DFT results

1. Ti2Se3 [R-3c], +1% biaxial strain in the (0001) plane: MACE-MPA-0 (machine-learned potential) elastic strain energy 1.388 meV atom⁻¹, direction-averaged in-plane stress σ_ip (positive for tension) 1.046 GPa
2. RuAl2 [I4/mmm], +2.25% uniaxial strain along [001], other dimensions held: AM05+SOC elastic strain energy 5.730 meV atom⁻¹, uniaxial normal stress (compression negative) 5.829 GPa
3. Cu2HgSiSe4 [I-42m], -4.5% biaxial strain in the (001) plane, other dimensions held: PBEsol elastic strain energy 47.86 meV atom⁻¹, direction-averaged in-plane stress σ_ip (positive for tension) -8.619 GPa
4. hexagonal close-packed Al, +3.6% shear strain between [1-100] and [0001]: PET-OMAD-S (machine-learned potential) elastic strain energy 0.756 meV atom⁻¹, tangential stress 0.385 GPa
5. KBe2BO3F2 [R32], -0.75% biaxial strain in the (10-10) plane: rMS-RPBEl elastic strain energy 0.781 meV atom⁻¹, direction-averaged in-plane stress σ_ip (positive for tension) -0.904 GPa
6. w-BN [P63mc], +2.4% uniaxial strain along [11-20]: PBEsol elastic strain energy 9.265 meV atom⁻¹, uniaxial normal stress (compression negative) 20.70 GPa
7. wurtzite ZnO [P63mc], +1.2% biaxial strain in the (10-10) plane: LDA elastic strain energy 2.003 meV atom⁻¹, direction-averaged in-plane stress σ_ip (positive for tension) 2.332 GPa
8. FeNi2Te4 [C2/m], +2% biaxial strain in the (001) plane: CHGNet 0.3.0 (machine-learned potential) elastic strain energy 3.328 meV atom⁻¹, direction-averaged in-plane stress σ_ip (positive for tension) 1.230 GPa
9. NaGeSb [P63mc], -1% biaxial strain in the (0001) plane: r2SCAN elastic strain energy 1.569 meV atom⁻¹, direction-averaged in-plane stress σ_ip (positive for tension) -0.912 GPa
10. geikielite (MgTiO3), -1.2% uniaxial strain along [1-100]: PBEsol elastic strain energy 1.169 meV atom⁻¹, uniaxial normal stress (compression negative) -3.062 GPa
11. Sn4SSe3 [R-3m], -2.4% uniaxial strain along [1-100]: PET-OMAD-S (machine-learned potential) elastic strain energy 1.527 meV atom⁻¹, uniaxial normal stress (compression negative) -0.814 GPa
12. CuAlSnSe4 [I-4], -1% biaxial strain in the (001) plane: PET-OMAD-S (machine-learned potential) elastic strain energy 0.761 meV atom⁻¹, direction-averaged in-plane stress σ_ip (positive for tension) -0.509 GPa
13. rock-salt SrO [Fm-3m], +0.75% uniaxial strain along [001]: SCAN elastic strain energy 0.405 meV atom⁻¹, uniaxial normal stress (compression negative) 1.193 GPa
14. Ga4TeS3 [P3m1], -0.75% biaxial strain in the (0001) plane: r2SCAN+rVV10 elastic strain energy 1.196 meV atom⁻¹, direction-averaged in-plane stress σ_ip (positive for tension) -1.074 GPa
15. PbCd2ZnSe4 [Pm], +2.4% biaxial strain in the (001) plane: SevenNet-0 (machine-learned potential) elastic strain energy 5.048 meV atom⁻¹, direction-averaged in-plane stress σ_ip (positive for tension) 1.090 GPa
16. Al2In2PAsSb2 [Cm], -1% uniaxial strain along [100]: MACE-MPA-0 (machine-learned potential) elastic strain energy 0.672 meV atom⁻¹, uniaxial normal stress (compression negative) -0.761 GPa
17. MgZnO2 [P-6m2], +2.4% uniaxial strain along [1-100], other dimensions held: LDA elastic strain energy 4.012 meV atom⁻¹, uniaxial normal stress (compression negative) 4.815 GPa
18. zinc-blende MgTe, +6.75% shear strain between [001] and [110]: r2SCAN elastic strain energy 9.254 meV atom⁻¹, tangential stress 1.304 GPa
19. Mg2Cd4TeSSe4 [C2/m], -0.75% biaxial strain in the (001) plane: PBEsol elastic strain energy 0.903 meV atom⁻¹, direction-averaged in-plane stress σ_ip (positive for tension) -0.883 GPa
20. HgZnSSe [R3m], -1.5% biaxial strain in the (0001) plane: optPBE-vdW elastic strain energy 3.190 meV atom⁻¹, direction-averaged in-plane stress σ_ip (positive for tension) -1.280 GPa
21. Hg2Zn4S3Se3 [P3m1], +2% uniaxial strain along [0001], other dimensions held: PBEsol elastic strain energy 3.292 meV atom⁻¹, uniaxial normal stress (compression negative) 2.299 GPa
22. ScGaAlN3 [P3m1], +1% uniaxial strain along [1-100], other dimensions held: PBEsol elastic strain energy 1.304 meV atom⁻¹, uniaxial normal stress (compression negative) 4.561 GPa
23. C [Fd-3m], +2.25% shear strain between [001] and [110]: N12 elastic strain energy 4.836 meV atom⁻¹, tangential stress 12.50 GPa
24. H3SBr [R3m], +3% uniaxial strain along [1-100], other dimensions held: rVV10 elastic strain energy 1.407 meV atom⁻¹, uniaxial normal stress (compression negative) 1.121 GPa
25. AlSCl [P3m1], +1.5% uniaxial strain along [1-100]: PET-OMAD-S+D3(BJ) (machine-learned potential) elastic strain energy 1.218 meV atom⁻¹, uniaxial normal stress (compression negative) 1.215 GPa
26. Ba3Lu4O9 [R3], +1.5% shear strain between [1-100] and [0001]: CHGNet 0.3.0+D3(BJ) (machine-learned potential) elastic strain energy 0.443 meV atom⁻¹, tangential stress 0.583 GPa
27. Sn2GeSi [P3m1], +0.75% biaxial strain in the (11-20) plane: PET-OMAD-S (machine-learned potential) elastic strain energy 0.823 meV atom⁻¹, direction-averaged in-plane stress σ_ip (positive for tension) 0.651 GPa
28. CdHg2ZnTeS3 [Amm2], +6.75% shear strain between [010] and [001]: LDA elastic strain energy 10.41 meV atom⁻¹, tangential stress 1.954 GPa
29. CsNaOsO4 [I-4], -0.5% biaxial strain in the (100) plane: r2SCAN elastic strain energy 0.116 meV atom⁻¹, direction-averaged in-plane stress σ_ip (positive for tension) -0.159 GPa
30. Cu3Sn [P63/mmc], +2.25% shear strain between [1-100] and [11-20]: PET-OMAD-S (machine-learned potential) elastic strain energy 0.322 meV atom⁻¹, tangential stress 0.647 GPa
31. Mg2SO [Cmmm], +1.8% shear strain between [010] and [100]: r2SCAN elastic strain energy 0.271 meV atom⁻¹, tangential stress 0.278 GPa
32. Mo2P3 [P-6m2], +2.25% biaxial strain in the (0001) plane: PET-MAD-S 1.6 (machine-learned potential) elastic strain energy 14.23 meV atom⁻¹, direction-averaged in-plane stress σ_ip (positive for tension) 6.506 GPa